First-principles data

crystal & space group & system & method & remark & result & experiment \\
\hline
eta-Sn$_{4}$Au (1 1 0) surface & Ccce & thickness t = 8.5 Å & PET-OMat-S (machine-learned potential) & - & surface energy σ 0.36 J/m2 & - \\
AlGa$_{2}$ScN$_{4}$ & P2/m & - & mBJ & doubtful & orientationally averaged effective hole mass (harmonic average) 0.679 m₀ & - \\
NbVSe$_{4}$ & P$\bar{6}$m2 & neutral Se-site vacancy (v$_\text{Se}$) (next to 3 V), 24-atom cell, chemical potentials of the pure elements & PET-OMat-S (machine-learned potential) & doubtful: it includes the strain energy of another functional's geometry & formation enthalpy 1.72 eV & - \\
ZnCd$_{2}$STe$_{2}$ (11$\bar{2}$0) surface & P3m1 & thickness t = 8.6 Å & DFT (r2SCAN) & - & IP 5.64 eV & - \\
Ga$_{2}$IrLi & - & slab model of the (110) surface, thickness ~8 Å, Cd replacing the outermost Li atoms & r2SCAN+rVV10 & - & DOS near E$_{F}$ (about ±0.2 eV) 0.402 states/eV per atom & - \\
AlBAs$_{2}$ & R3m & neutral As-site vacancy (VAs) (next to 1 B), 28 atoms/cell & DFT-LDA & - & largest displacement of a host atom 0.472 Å & - \\
SnCdS$_{2}$ & R3m & freestanding sheet, 3-layer & revTPSS & doubtful & electron affinity (EA) 5.75 eV & - \\
Pt$_{3}$S$_{2}$Se$_{4}$ & C2/m & neutral Se-site vacancy (VSe) (site 1 of 2), 27 atoms/cell & PBE+D3(BJ) & - & DOS near E$_{F}$ (about ±0.4 eV) 0.302 states/eV per atom & - \\
YScTa2O8 & P2 & W substituting for Ta (site 1 of 2), 1 in 4 & optB88-vdW & doubtful: it includes the strain energy of another functional's geometry & substitution energy E$_{sub}$ 3.74 eV & - \\
Ge$_{4}$STe$_{3}$ & Pm & neutral Ge-site vacancy (VGe) (site 3 of 4), 32-atom cell, chemical potentials of the pure elements & DFT (PBEsol) & - & formation enthalpy 0.56 eV & - \\
Ga$_{3}$PAs$_{2}$ (11$\bar{2}$0) surface & P3m1 & thickness t = 5.9 Å & DFT (PBE) & - & electron affinity (EA) 4.74 eV & - \\
rubidium auride & Pm$\bar{3}$m & Au-site Cd (CdAu), substituted fraction x = 1/16 & RPBE & doubtful: it includes the strain energy of another functional's geometry & substitution energy E$_{sub}$ 0.41 eV & - \\
AlInPSb (11$\bar{2}$0) surface & P3m1 & thickness t = 8.5 Å & DFT (PBE) & - & surface energy σ 0.23 J/m2 & - \\
shandite-type Sn$_{2}$Ni$_{3}$S$_{2}$ & - & - & DFT (PBEsol) & doubtful & DOS near E$_{F}$ (about ±0.4 eV) 0.494 states/eV per atom & - \\
MoReS4 & Pm & - & PBE+D3(BJ) & - & mean layer spacing 6.005 Å & - \\
cobalt (1 1 1) surface & Fd$\bar{3}$m & thickness t = 9.4 Å & DFT (PBEsol) & - & work function 5.13 eV & Co (phase not stated): work function 5 eV (clean surface in vacuum) \\